DFT results

Hf2SiGe (No. 38)
functional: DFT (PBEsol)
bulk modulus B0: 150 GPa

TaNbNi (No. 46)
functional: DFT (PBEsol)
room-temperature resistivity: 58 μΩ·cm

zircon gadolinium vanadate
functional: r2SCAN meta-GGA
calculated band-gap energy: 3.3 eV

In2AgZn (Pm)
functional: DFT (PBEsol)
atomic volume: 20 Å3/atom

MgNb2O5 (No. 63)
functional: DFT (PBEsol)
atomic volume: 14 Å3/atom

MgPb2Br5Cl (No. 8)
functional: DFT (PBEsol)
remark: without LO-TO splitting
highest optical phonon frequency at Γ: 278 1/cm

CaZn2Ga2N4 (No. 8)
functional: DFT (PBEsol)
bulk modulus B0: 135 GPa

Ba3SSe2 (Immm)
functional: TM
hole effective mass mh* harmonically averaged over directions: 0.550 m0

Cd3Se2Te (Imm2)
functional: r2SCAN meta-GGA
atomic volume: 31 Å3/atom

zirconium(IV) sulfide (ZrS2) (No. 166), P = 1 GPa
functional: DFT-LDA
calculated Eg (direct): 1.345 eV

Sr3SnSe4 (No. 221)
functional: r2SCAN meta-GGA
remark: doubtful: the cell and its end members may not have kept one structure
SnSe–SrSe mixing energy (Fm-3m endmembers as reference): 11.84 meV/atom

CdMgSTe (No. 25), (100)-plane biaxial strain: -2.25%
functional: DFT (PBEsol)
remark: doubtful: it relaxed to a cell whose proportions differ from the given one's by over 8%
atomic volume: 28 Å3/atom

RbNa2SbO4 (I-42m)
functional: r2SCAN meta-GGA
formation energy per atom: -1.7 eV atom⁻¹

Ti4GeC2P (No. 187)
functional: r2SCAN meta-GGA
D_calc: 5.106 g/cm3
mean nearest-neighbour (NN) spacing: 2.262 angstrom
cell parameter a: 3.140 angstrom
c lattice constant: 12.15 angstrom
average Ti-site bond length (3 nearest neighbors): 2.149 angstrom

VSn2S2Se4 (No. 156)
functional: rVV10+SOC
net magnetization: 0.1 μ_B/atom

Nb5Ag (No. 123)
functional: HSE06 hybrid DFT
near-Fermi-level density of states (DOS, window half-width ≈ 0.2 eV): 0.750 states/eV per atom

SrZn2GaSi (No. 107), uniaxial strain ε = +0.8% along [100]
functional: MACE-MPA-0 (machine-learned potential)
remark: without LO-TO splitting
highest optical phonon frequency at Γ: 292 1/cm

InGaAsBi (I212121)
functional: DFT (PBEsol)
formation energy per atom: 0.0 eV atom⁻¹

Zr2Ir3In2 (No. 166)
functional: SevenNet-l3i5 (machine-learned potential)
remark: without LO-TO splitting
highest optical phonon frequency at Γ: 183 1/cm

Ti2Ru3IrAl2 (No. 123)
functional: PET-OMAD-S (machine-learned potential)
Hill shear modulus: 112.8 GPa
aggregate Young's modulus Y (VRH): 287.3 GPa
elastic modulus C11: 390.3 GPa
elastic modulus C12: 124.8 GPa
elastic modulus C13: 119.8 GPa
elastic modulus C33: 391.4 GPa

PdS6F2 (No. 12)
functional: rVV10
formation energy per atom: -0.6 eV atom⁻¹

Ag2BiSbSe4 (No. 10)
functional: HSE06 hybrid DFT
atomic volume: 24 Å3/atom

MnPtF6 (No. 148), uniaxial strain ε = +3% along [11-20]
functional: HISS
largest local spin magnetic moment μ_spin: 4.471 μ_B

Ca3SeC3 (P-6m2), -1.5% uniaxial strain along [0001]
functional: HSE06 hybrid DFT
calculated band-gap energy: 2.0 eV